orthorhombic CNb2Si (Pmm2, No. 25); HSE06; near-Fermi-level density of states (DOS, window half-width ≈ 0.2 eV) 0.257 states/eV per atom; average Fermi velocity 3.022 10⁵ m/s; G_VRH 75.04 GPa; VRH-averaged elastic modulus E 200.2 GPa; Hill-averaged Poisson ratio 0.334; longitudinal acoustic velocity (polycrystalline average) 6.768 km/s
Zn2GaAl (C2/m); mBEEF; near-Fermi-level density of states (DOS, window half-width ≈ 0.2 eV) 0.301 states/eV per atom; average Fermi velocity 13.84 10⁵ m/s